## TiZn (space group P4/mmm)
r²SCAN results
electric field gradient V_zz at Ti: 1.94 ×10²¹ V/m²
EFG asymmetry (Ti): 0.00
Ti quadrupolar coupling constant C_Q (absolute value): 11.6 MHz
highest ν_NQR(Ti): 2.48 MHz
electric field gradient V_zz at Zn: -4.21 ×10²¹ V/m²
EFG asymmetry (Zn): 0.00

## cubic Na2LiCrH6 (space group Fm-3m)
r²SCAN results
electron density-of-states effective mass: 3.8 m_e
N_c at 300 K: 1.8e+20 cm^-3
CB1–CB2 separation within the CBM spin channel: 0.00 eV
valence band DOS mass: 43 m_e
N_v at 300 K: 7.1e+21 cm^-3
energy offset ΔE to the next same-spin valence band: 0.00 eV

## monoclinic Sr4Pd2Bi5 (space group P2/m)
r²SCAN+rVV10 results
bulk resistivity times mean free path along the axis where the product is largest: 46.4 ×10⁻¹⁶ Ω m²

## rhombohedral La2BiSe (space group R-3m)
r²SCAN+rVV10 results
R(450 nm): 34 %
R(550 nm): 33 %
R(633 nm): 28 %
R(650 nm): 28 %